When sodium impurity at the CSL Σ5 (310)[001] symmetric tilt boundary in fcc copper (site of lowest segregation energy, one solute atom per 0.81 nm²) is calculated with r2SCAN, the d$_{min}$(Na-Cu) at the Na solute is 2.72 Å, the Bader partial charge of the Na impurity atom is 0.77 e and the site volume of the Na solute from Voronoi tessellation is 15.4 Å3.